First-principles data

IrO4Pt (P2/m, no. 10) | DFT-r2SCAN | maximum local magnetic moment: 0.36 μ_B | μ_0M: 0.00 T | absolute spin polarisation at the Fermi level: 0.0 % | energy advantage of parallel spin alignment over the best alternative arrangement: -8 meV per magnetic atom
Cs2HfO3 (Cmcm, no. 63) | DFT-HSE06 | calculated band-gap energy: 5.4 eV
scheelite lutetium(III) phosphate | DFT-HSE06 | calculated band-gap energy: 7.9 eV [lab value: LuPO4 (I41/amd): band gap 8.27 eV (approximate value)]
CoMgRh2 (Fm-3m, no. 225) | DFT-PBE | average volume per atom: 14 Å³/atom
Bi2Hf3Lu2S12 (C2/m, no. 12) | DFT-HSE06 | calculated band-gap energy: 2.0 eV
BeNi4Sc (Cmmm, no. 65) | DFT-r2SCAN | magnetization M: 0.0 Bohr magnetons per atom
CdF3Na (P-31c, no. 163) | DFT-r2SCAN | magnetization M: 0.0 Bohr magnetons per atom
Na3TaTe4 (P-43m) | G0W0 with the Bethe-Salpeter equation (from r²SCAN) (remark: estimated for the indirect exciton, with the direct one at 2.18 eV) | calculated optical bandgap at the G0W0/BSE level: 1.99 eV
Mn2NiIr (Pmmm) | DFT-r2SCAN | maximum local magnetic moment: 3.54 μ_B | μ_0M: 0.00 T | absolute spin polarisation at the Fermi level: 0.0 % | energy advantage of parallel spin alignment over the best alternative arrangement: -41 meV per magnetic atom
CsRbPt (P63/mmc) | DFT-PBE | average volume per atom: 38 Å³/atom
KMnSb2 (I4/mmm, no. 139) | the learned potential PET-OMATPES, at its own relaxed structure and not DFT's | MLIP equilibrium volume V_0: 31.75 Å³/atom | E_form (relaxed and evaluated with an ML potential): -0.401 eV per atom | energy above hull after MLIP-only relaxation: 67 meV per atom
MgPd2Si2 (I4/mmm), (101) surface | DFT-r2SCAN | work function φ: 4.2 eV
Ba2CeO6Zr (C2/m, no. 12) | r²SCAN+U | calculated density: 6.25 g/cm^3 | E_hull (compound itself excluded from the hull): 13 meV per atom
Cs2NaInSb2 (Ibam) | DFT-PBE | calculated density: 4.40 g/cm^3 | E_hull (compound itself excluded from the hull): -79 meV per atom | cohesion energy: 2.19 eV per atom
nickel diantimonide (NiSb2) (I4/mcm, no. 140) | DFT-r2SCAN | calculated density: 8.35 g/cm^3 | cohesion energy: 3.09 eV per atom | electronic density of states at the Fermi level N(E_F): 0.57 per eV per atom [lab value: NiSb2 (marcasite, Pnnm): density 7.979 g/cm³ (298 K)]
BPd3 (001) (Pnma, no. 62) | DFT-r2SCAN | work function φ: 4.9 eV
Be2Rh (P-62m, no. 189) | DFT-r2SCAN | calculated density: 6.40 g/cm^3 | E_hull (compound itself excluded from the hull): 287 meV per atom | cohesion energy: 4.65 eV per atom | electronic density of states at the Fermi level N(E_F): 0.25 per eV per atom [lab value: Be2Rh (phase not stated): density 6.775 g/cm³ (X-ray density)]
PrP2 (P21/c) | DFT-PBE | ΔE_f: -1.0 eV per atom
As2BTi6 (P-62m, no. 189) | DFT-r2SCAN | ΔE_f: -0.9 eV per atom
Ac2Rb2S3Se (Pm, no. 6), gap: G0W0, wavelength: 589, thickness: 500 | r²SCAN+rVV10 with independent particles and G0W0's gap, where absorption reaches 1 per μm | E(α = 1 μm⁻¹): 4.45 eV
I4Nb2O3 (C2, no. 5) | r²SCAN+rVV10 | calculated density: 5.04 g/cm^3 | E_hull (compound itself excluded from the hull): 84 meV per atom | cohesion energy: 4.68 eV per atom
Pt2Se2Ta11W3 (P4mm, no. 99), compare: mixture | PBEsol against the same mixture | PBEsol energy relative to the mixture of competing phases: 49 meV per atom
Li4MgNi3O8 (R-3m), double counting: following, kelvin: 600 | PBEsol+DMFT at 600 K, paramagnetic | paramagnetic DMFT band gap: 0.0 eV | mass renormalisation factor within DMFT: 2.4 | DMFT Sommerfeld coefficient C_el/T per formula unit: 50.6 mJ/(mol K²) | largest persistent on-site moment along one axis in the paramagnetic DMFT solution: 0.7 μ_B | largest unscreened (instantaneous) local moment along one axis within DMFT: 1.30 μ_B
Cu9O8 (P-1, no. 2) | DFT-r2SCAN | maximum local magnetic moment: 0.59 μ_B | μ_0M: 0.00 T